With ωB97M-V//r²SCAN+rVV10 with a CCSD(T) cluster correction, we obtain for the etch step (*O)Si(CH3)3 + HF(g) + MeOH(g) → (*O)SiF(CH3)2 + CH3OH(g) + CH4(g) (HF replacing CH3, with MeOH as the proton's relay) on α-cristobalite SiO2(101) with 2.4 OSiMe3 and 2.4 OH per nm² (1.63 nm² cell) (remark: r2SCAN+rVV10 missed its lab check on barriers) a ΔE‡ relative to the adsorbed state of 2.43 eV, an apparent activation barrier relative to the separated reactants of 1.22 eV and an E_a,rev (from the adsorbed products) of 3.93 eV.
Calculations on a C atom (bonded to H, 2 C and Pt; one of 3 alike) of intact adsorbed Pt(MeCp)Me3 on pristine α-Al2O3(0001) (coverage 0.73 per nm²) with HSE06 ΔSCF on r²SCAN+rVV10 geometries (remark: not checked against measurements) yield a core-level C 1s binding-energy shift (relative to C bonded to H, 2 C and Pt in gaseous Pt(MeCp)Me3, a mean over 3 such atoms) of -0.01 eV.
Calculations on the reaction SiH2I2* → SiHI2* + H* on Si-terminated PtSi(011) (axes b < a < c) precovered with 17.7 Pt per nm² (1.58 nm² cell) with harmonic transition-state theory on optB88-vdW//rev-vdW-DF2 (remark: the same calculation in rev-vdW-DF2 missed its lab check on clean surfaces' barriers; the saddle is mainly another motion than the bond's breaking) yield a log10 of the reaction probability per incident gas molecule at 300 °C of 0.0.
Calculations on the C-O pair (C_P–O_P) in zinc-blende indium phosphide [F-43m, cubic] (charge 0, Cs symmetry, local vibrational mode: the highest of 6, mainly a stretch of In-C) with r²SCAN (remark: the structure may be metastable in r2SCAN) yield a KE(defect C)/KE(mode) of 0.95, a normalized kinetic energy distribution (KED) weight in the mode for a neighboring In atom 2.17 Å away from the defect's C of 0.03 and a vibration angle of the defect's C atom from a ⟨100⟩ direction of 23 degrees.
Calculations on an ordered monolayer of the phosphonic acid C18H39O3P (R-PO(OH)2 → RPO3H* + ½ H2, R = octadecyl) on unmodified copper (110) (3.19 molecules per nm², 2 per cell) with rev-vdW-DF2 (remark: not checked against measurements) yield a work function Φ of the uncoated substrate of 4.73 eV.
With r²SCAN molecular dynamics, we obtain for one impact of a neutral 25 eV Ar atom on aminated monoclinic HfO2(001), with 3.8 bridging NH2 and 3.8 bridging OH per nm², after adding 3.8 HF per nm² (incident along the normal, on a line that passes 0.12 Å from F 0.3 Å above the top and 1.94 Å from Hf 0.8 Å below the top, slab at 0 K, at the moment of the greatest force on the projectile) (remark: one trajectory, not a mean) a force experienced by the projectile of 29.0 eV/Å, a d(projectile–nearest F) of 1.55 angstrom and an instantaneous penetration depth of the projectile from the topmost host atom (negative above it) of -1.57 angstrom.
With r²SCAN with semicore states, we obtain for an O atom (bonded to 3 Ga at 1.86 to 1.92 Å) in Ga-Zn-O in the amorphous phase (Ga:Zn at. ratio 1:1) (defect-free, quenched sample 6) (remark: such values missed their lab check; a learned potential made the glass) a NQCC C_Q for ¹⁷O of 5.57 MHz.
Calculations on a Si dangling bond (backed by three O) with added NH2 near the interface of SiO2 on Si0.5Ge0.5(001) strained to Si (3.2 Å into the amorphous SiO2 from interface 2) with HSE06 (remark: one site in one model; its depth differs with its charge) yield a net spin polarization N↑ − N↓ in charge state 0 of 0.00 Bohr magnetons.
With rev-vdW-DF2, we obtain for the band of the N-H stretch of hydrogen-bonded NH2 bonded to Si (one mode per cell) at the reacting site before the step N-HfCl(NH2)2* + NH3 → N-Hf(NH2)3* + HCl (earlier: HfCl4 binds at N-H and loses Cl as HCl, then NH3 replaces the grafted group's Cl with NH2, releasing HCl (twice)) on β-Si3N4(0001) surface terminated with 6.0 NH2 and 6.0 NH per nm² (1.5 nm² cell) an average length of the bonds undergoing the stretching vibration of 1.036 angstrom.
With r²SCAN with semicore states, we obtain for an O atom (bonded to 2 In and 1 Zn at 1.85 to 2.15 Å) in amorphous In-Zn oxide (In:Zn = 5:1) (defect-free, quenched sample 4) (remark: such values missed their lab check; a learned potential made the glass) a NQCC C_Q for ¹⁷O of 3.57 MHz.
With harmonic transition-state theory on optB88-vdW//rev-vdW-DF2, we obtain for the reaction Rh(MeCp)(chd)* → Rh(cyclo[C(CH2)CHCHCHCH])(chd)* + H* on Rh(100) (chd: 1,3-cyclohexadiene) (remark: the same calculation in rev-vdW-DF2 missed its lab check on barriers; an adsorbate's ring lies on the surface, and has nearly left its metal) a log10 of the reverse rate coefficient in s⁻¹ per surface site at 300 °C, for unit coverages of the reacting species of -16.8.
Calculations on the reaction SiHCl3(g) → SiHCl2* + Cl* (dissociative adsorption; SiHCl2 goes to the Ge atom and Cl to the B atom) at the two atoms of one dimer (bare Ge and bare B) on H-terminated Ge(001)-(2×1) except at the reaction site (2.56 nm² cell) with rev-vdW-DF2//r²SCAN+rVV10 (remark: r2SCAN+rVV10 missed its lab check on barriers) yield a transition-state energy relative to the adsorbed state of 0.38 eV, a relative energy of the transition state (zero = separated reactants) of 0.03 eV and an overall barrier height, largest energy difference between any state and a later, higher one of 0.38 eV.
With r²SCAN, we obtain for a Ga atom (bonded to 4 O; 3.34 Å from the defect) at an O vacancy (charge +2; the missing O was bonded to 3 Ga; nearest metals Ga at 1.9 Å, Ga at 2.4 Å, Ga at 2.7 Å, Ga at 3.0 Å and Ga at 3.2 Å) in amorphous Ga2O3 (remark: not checked against measurements; a learned potential made the glass; without the cell's charged background, about 0.2 eV higher per unit of positive charge; with the core hole its sign may differ) an initial-state Ga 1s core-level shift (CLS) from the mean Ga binding energy in the defect-free film of 0.54 eV and a defect-induced initial-state shift in the Ga 1s binding energy of the same atom of 0.38 eV.
Calculations on an As-for-O substitution (As_O) in monoclinic zirconia (on the O site with 4 Zr neighbours at a mean 2.21 Å, net spin 1 μB at charge +4 and 0 μB at charge +3) with HSE06 (remark: it has rearranged away from the named sites; one charge is never the lowest (negative U); the host also self-traps holes; such barriers missed their lab check, and real ones can be far lower) yield a classical barrier for hole capture at charge state +3 (configuration-coordinate diagram) of 0.21 eV and a Marcus barrier for hole capture in charge state +3 of 0.18 eV.
With B3LYP-D4/C-PCM with 12 explicit outer waters, we obtain for the aqueous [Cr(C2H6NO)(H2O)4]²⁺ ion (octahedral, quartet, ligand bound by 1 alcohol O and 1 amine N; ligand, in any protonation state: ethanolamine) an average bond distance between Cr and the ligand's alcohol O of 1.919 angstrom, an avg. d(Cr–N_amine) of 2.061 angstrom, a mean Cr–O(water) bond distance of 2.030 angstrom, a n_HB donated to outer-shell waters of 9 and a number of solute–outer water hydrogen bonds with the solute as acceptor of 3.
Calculations on Al on La's site next to N on O's site in hexagonal La2O3 [P-3m1] (in its lowest form at each charge) with r²SCAN (remark: the supercell may bias an open shell's anisotropy; not checked against measurements) yield a lowest eigenvalue of the elastic dipole tensor in charge state +4, with the Fermi level at the VBM (positive for lattice expansion) of -0.7 eV, an elastic dipole P_mid (intermediate eigenvalue, positive for outward expansion of the crystal), charge +4, E_F = VBM of 3.6 eV and a highest principal component of the elastic dipole tensor, P_max (charge state +4, Fermi level at the valence band maximum, positive for expansion of the host) of 13.7 eV.